r2SCAN+rVV10 predicts that a T-phase (P42/nmc) Hf$_{0.5}$Zr$_{0.5}$O$_2$ (112) film with 8 layers of metal ions and vacuum on both sides (indexed on a 3.6 × 3.6 × 5.2 Å cell, Hf and Zr in alternate planes, at -1.5% biaxial strain, bare) (remark: not checked against measurements) has a size of the vacuum-level shift from one face to the other of 0.01 eV.